DFT results

r²SCAN run on B2 LaMg (Pm-3m) finished: net magnetic moment = 0.00 μB per atom
r²SCAN run on LiMgNi₃Tb₃ (Cm, no. 8) (remark: 4f moments left out) finished: net magnetic moment = 0.00 μB per atom